With transition-state theory on CCSD(T)//PBE0-D3(BJ), we obtain for the gas-phase reaction Li(OMe) → LiH + HCHO (remark: not checked against measurements; the saddle lies below the separated products) a common logarithm of the unimolecular rate coefficient in the high-pressure limit (s⁻¹), 200 °C of -7.9, a common logarithm of the unimolecular rate coefficient in the high-pressure limit (s⁻¹), 300 °C of -3.5 and a common logarithm of the unimolecular rate coefficient in the high-pressure limit (s⁻¹), 400 °C of -0.4.